DFT results

[EAM (force field)] (110)-oriented orthorhombic Fe2PtNi surface (Pmmm, no. 47), film 8.5 angstroms in thickness: γ_surf = 2.13 J/m2
[MACE-MPA-0 (machine-learned potential)] orthorhombic tridymite (SiO2) (C222_1, no. 20), (110)-oriented surface, film 4.4 angstroms in thickness: γ_surf = 0.57 J/m2 [measured: SiO2 (phase not stated): mean surface energy 0.287 J/m² (surface free energy in vacuo)]
[r²SCAN] (100)-oriented tetragonal Li2Sn5 surface (P4/mbm, no. 127), film 15.3 angstroms in thickness (remark: doubtful: it includes the strain energy of another functional's geometry): γ_surf = 0.50 J/m2
[PET-OMat-S (machine-learned potential)] (110)-oriented cubic MoCoSi surface (F-43m, no. 216), film 5.9 angstroms in thickness: γ_surf = 1.94 J/m2
[RPBE] (10-10)-oriented hexagonal Ga3PAs2 surface (P6_3mc, no. 186), film 3.4 angstroms in thickness (remark: doubtful: it includes the strain energy of another functional's geometry): γ_surf = 0.33 J/m2
[PET-OMAD-S (machine-learned potential)] (100)-oriented tetragonal SbSe3 surface (P4/mmm, no. 123), film 5.8 angstroms in thickness: γ_surf = 0.27 J/m2
[LDA] CsNaAu2 (P4/mmm), (110) surface, 11.1 Å film (remark: doubtful: it includes the strain energy of another functional's geometry): γ_surf = 0.32 J/m2
[GGA-PBEsol] (11-20)-oriented rhombohedral FeNiSi4 surface (R-3m, no. 166), film 5.7 angstroms in thickness (remark: doubtful: it includes the strain energy of another functional's geometry): γ_surf = 1.80 J/m2
[WC] (001)-oriented cubic CrSi surface (P2_13, no. 198), film 9.1 angstroms in thickness (remark: doubtful: it includes the strain energy of another functional's geometry): γ_surf = 2.60 J/m2
[GGA-PBE] (100)-oriented monoclinic TiMo5 surface (P2/m, no. 10), film 5.5 angstroms in thickness: γ_surf = 3.15 J/m2
[GGA-PBEsol] (100)-oriented tetragonal GaAlWO6 surface (P-42_1m, no. 113), film 9.2 angstroms in thickness (remark: doubtful: it includes the strain energy of another functional's geometry): γ_surf = 1.30 J/m2
[PET-OMat-S (machine-learned potential)] (11-20)-oriented trigonal TaSiC2 surface (P3m1, no. 156), film 8.0 angstroms in thickness: γ_surf = 1.80 J/m2
[optB86b-vdW] TiNbN2 (I41/amd), (001) surface, 6.4 Å film (remark: doubtful: it includes the strain energy of another functional's geometry): γ_surf = 1.68 J/m2
[GGA-PBE] (11-20)-oriented trigonal AgSbSeTe surface (P3m1, no. 156), film 4.2 angstroms in thickness: γ_surf = 0.06 J/m2
[GGA-PBEsol] (100)-oriented orthorhombic FeTeSe surface (Pmn2_1, no. 31), film 9.3 angstroms in thickness (remark: doubtful): γ_surf = 1.22 J/m2
[GGA-PBE] (10-11)-oriented rhombohedral Ni3S2 surface (R32, no. 155), film 8.1 angstroms in thickness: γ_surf = 0.65 J/m2
[GGA-PBE] (001)-oriented fcc Ir surface (Fm-3m, no. 225), film 9.6 angstroms in thickness (remark: doubtful: it includes the strain energy of another functional's geometry): γ_surf = 2.78 J/m2
[PBE+D3] (010)-oriented orthorhombic InS surface (Pnnm, no. 58), film 16.0 angstroms in thickness (remark: doubtful: it includes the strain energy of another functional's geometry): γ_surf = 0.94 J/m2
[LDA] (110)-oriented full-Heusler LiPd2Ge surface, film 4.2 angstroms in thickness (remark: doubtful: it includes the strain energy of another functional's geometry): γ_surf = 1.09 J/m2
[r²SCAN] (10-10)-oriented trigonal Cu2InAlO4 surface (P-3m1, no. 164), film 8.0 angstroms in thickness: γ_surf = 0.70 J/m2
[SevenNet-0 (machine-learned potential)] (001)-oriented m-ZrO2 surface, film 5.2 angstroms in thickness: γ_surf = 1.03 J/m2 [measured: ZrO2 (monoclinic, P21/c): mean surface energy 3.4 J/m² (surface enthalpy, anhydrous surface, averaged over facets, calorimetry on nanoparticles)]
[GGA-PBEsol] (010)-oriented monoclinic ScCu2AlO4 surface (C2/m, no. 12), film 4.5 angstroms in thickness: γ_surf = 1.23 J/m2
[GGA-PBEsol] (110)-oriented tetragonal TiCuAl2 surface (P4/mmm, no. 123), film 8.1 angstroms in thickness: γ_surf = 1.57 J/m2
[PBE+D3(BJ)] (100)-oriented monoclinic MgZn5O6 surface (C2, no. 5), film 4.8 angstroms in thickness (remark: doubtful: it includes the strain energy of another functional's geometry): γ_surf = 1.29 J/m2